Task: estimate the DFT (LDA) result for the (001) surface plane of Ti4VN4 (space group I4/m) (thickness t = 6.3 Å) (remark: doubtful: it includes the strain energy of another functional's geometry).
Answer: surface energy per unit area 1.93 J/m²

Task: estimate the DFT-HSE06 result for the (11-20) surface plane of CoPtNi2Si5 (space group P3m1) (thickness t = 3.7 Å).
Answer: computed band-gap energy 0.00 eV

Task: estimate the DFT-HSE06 result for the (001) surface plane of KAuS3 (space group C2/c) (thickness t = 6.9 Å).
Answer: mean nearest-neighbor separation 2.346 Å, height difference between the highest and lowest nuclei in the film 5.994 Å and shortest interatomic distance 2.071 Å

Task: estimate the DFT-r2SCAN result for Bi substituting for Se (next to 2 Mo and 1 Zr) in a sheet of ZrMoSe4 (1 in 24).
Answer: unit-cell parameter a 3.518 Å, lattice parameter b 12.18 Å, thickness t measured between outermost atomic centres 3.802 Å, mean distance between the dopant and its 3 nearest neighbours 3.023 Å and per-atom area change ΔA/A0 0.277 %

Task: estimate the DFT-r2SCAN result for TaNb2Ge2 (space group P4/mbm).
Answer: N(E) within ~0.2 eV of EF 0.526 states/eV per atom

Task: estimate the DFT (LDA) result for a Sn dopant on a Pt site (SnPt) in MoPt2-type WPt2 (1 in every 18 substituted) (remark: doubtful: it includes the strain energy of another functional's geometry).
Answer: substitutional energy 1.83 eV

Q: What does DFT-r2SCAN give for the (10-10) surface plane of Zr2Si (space group P-62m) (thickness t = 12.7 Å)?
A: The N(E) within ~0.2 eV of EF is 0.824 states/eV per atom.

Task: estimate the DFT-r2SCAN result for Hg substituting for Zn in Ba2ZnAl2 (space group C2/m) (1 in 7).
Answer: N(E) within ~0.4 eV of EF 0.710 states/eV per atom